Simulation summary

At the RPBE//rev-vdW-DF2 level, the reaction Mo(N(CH3)2)4* → Mo(CH3NCH2)(N(CH3)2)3* + H* on Mo(321) precovered with 5.4 Si per nm² (1.67 nm² cell) (remark: the reactant is unbound in this method, so this means little) shows an activation barrier from the adsorbed reactant of 0.70 eV.

At the rev-vdW-DF2 level, the reaction (MeCp)* → cyclo[C(CH2)CHCHCHCH]* + H* on Hf/N-terminated HfN(100) (remark: this method missed its lab check) shows an activation barrier from the adsorbed reactant of 1.12 eV.

According to rev-vdW-DF2, the elementary step C2H4* → 2CH2* on RuAl(110) (Al/Ru-terminated) (remark: this method missed its lab check) has an activation barrier from the adsorbed reactant of 1.24 eV and an energy of the transition state relative to the gas-phase reactant of -0.13 eV.

According to optB88-vdW//rev-vdW-DF2, the bond scission of adsorbed CH3C(CH)O that gives CH3CCH* and O* on iridium (100) (remark: the same calculation in rev-vdW-DF2 missed its lab check) has an activation barrier from the adsorbed reactant of 0.95 eV.

At the r²SCAN+rVV10//rev-vdW-DF2 level, the elementary step CH3NH* + * → CH2NH* + H* on NiAl(100) with Al termination (remark: the same calculation in rev-vdW-DF2 missed its lab check; the barrier may be too low, as DFT didn't follow the whole path) shows an activation barrier from the adsorbed reactant of 1.23 eV.

At the r²SCAN+rVV10//rev-vdW-DF2 level, the reaction Ru(dmbd)(CO)3* → Ru(dmbd)(CO)2* + CO* on Ru(10-15) precovered with 5.9 O per nm² (1.69 nm² cell, dmbd: 2,3-dimethylbutadiene) (remark: the same calculation in rev-vdW-DF2 missed its lab check on clean surfaces' barriers; the search may have missed a lower arrangement of the layer) shows an activation barrier from the adsorbed reactant of 0.08 eV and an energy of the transition state relative to the gas-phase reactant of -3.76 eV.

According to rev-vdW-DF2, the H-elimination step cyclo[CCCHCHCHCH]* → cyclo[CCCCHCHCH]* + H* on an Rh(100) slab (remark: this method missed its lab check) has an activation barrier from the adsorbed reactant of 1.61 eV.

At the r²SCAN+rVV10//rev-vdW-DF2 level, the reaction Al(MeCp)Cl2* → Al(MeCp)Cl* + Cl* on Al-terminated D023-ZrAl3(110) (remark: the same calculation in rev-vdW-DF2 missed its lab check) shows an activation barrier from the adsorbed reactant of 0.10 eV and an energy of the transition state relative to the gas-phase reactant of -2.27 eV.